First-principles data

crystal; system; method; remark; O 1s binding energy shift in the initial-state approximation, relative to the O mean in the pristine film [eV]; initial-state O 1s core-level shift (CLS) from the same atom's binding energy in the pristine structure [eV]
amorphous InGaZnO4 (cooled at 270 K/ps); "O atom (bonded to 2 In and 1 Zn; 3.09 Å from the defect) at interstitial H (charge +1; as a hydroxyl; nearest metals Ga at 2.5 Å, Zn at 2.5 Å, Ga at 2.7 Å, Ga at 3.4 Å and In at 3.4 Å)"; r²SCAN; "not checked against measurements; a learned potential made the glass; without the cell's charged background, about 0.2 eV higher per unit of positive charge; with the core hole its sign may differ"; -0.22; 0.11
non-crystalline In–Ga–Zn oxide with [In]:[Ga]:[Zn] = 2:1:1; "O atom (bonded to 2 In and 2 Ga; to 1 In and 2 Ga without the defect; 3.04 Å from the defect) at an O vacancy holding one H (charge +1; as H on metal; the missing O was bonded to 1 In, 1 Ga and 2 Zn; nearest metals In at 1.9 Å, Zn at 2.0 Å, Zn at 2.1 Å, Ga at 2.2 Å and Ga at 3.6 Å)"; r²SCAN; "not checked against measurements; a learned potential made the glass; without the cell's charged background, about 0.2 eV higher per unit of positive charge; with the core hole its sign may differ"; 0.07; 0.16